Simulation summary

crystal, symmetry, case, method, remark, result
amorphous InGaZnO_x (In/Ga/Zn molar ratio 1/1/2), -, "O atom (neighbours Ga at 1.83 Å (which has 4 O), Ga at 1.85 Å (4 O), Zn at 2.14 Å (4 O); 3.19 Å from the defect) at an O vacancy (charge 0; the missing O was bonded to 1 In and 2 Zn; nearest metals Zn at 1.9 Å, Zn at 2.0 Å, Ga at 2.7 Å, In at 2.7 Å and Zn at 3.5 Å), convolved with a 1 eV broadening function, energies calibrated on the observed peak of ZnO", LAK with a full core hole on r2SCAN geometries, not checked against measurements; a learned potential made the glass, "maximum cross-section σ_max of the 1st of 3 O K-edge absorption peaks 1.19 Mb; absolute height of the 2nd of 3 peaks in the oxygen K-edge absorption spectrum 0.60 Mb; σ_peak (O K-edge XAS, peak 3 of 3) 0.46 Mb"
silicon dangling bond back-bonded to three silicon atoms near the interface of Al2O3 with Si(001), -, "0.9 Å into the Si from interface 1, the upper (001) face of Si against Al2O3, total charge +1, reaction: Si-H → bare Si + H in a nearby bond", HISS, one path at one site in one model; the products have a lower arrangement; the same calculation in HSE06 missed its lab check, "back-reaction barrier, Eb,rev 0.61 eV"
the aqueous cleavage of the Si-O bond of SiF3-OSi(OH)3 (a cluster model of SiO2) by F⁻, -, "1 further explicit water, etchant at 1 mol/L, associative path", ωB97M-V/SMD//B3LYP-D4, this method missed its lab check; with so few waters the barrier may be far off, "in vacuo electronic energy contribution to the free energy of activation at 25 °C 57.0 kJ/mol; contribution of implicit solvation to the free energy of activation at 25 °C 14.3 kJ/mol; ΔZPVE term in ΔG‡ (25 °C) -7.5 kJ/mol; thermal enthalpy correction to ΔG‡ (excluding ZPE) at 25 °C -4.6 kJ/mol; entropic component of the activation free energy (−TΔS, 25 °C) 11.2 kJ/mol"
Ir, Fm-3m, "cleavage through a sheet of Cr on Ir sites in the (111) plane, 3.91 Cr per nm² or 1 per 4 primitive cells of the plane, neutral cell, cut between atomic planes 2.22 Å apart", RPBE on rescaled r2SCAN geometries, not checked against measurements, relaxed W_sep (total for the two surfaces) 4.41 J/m2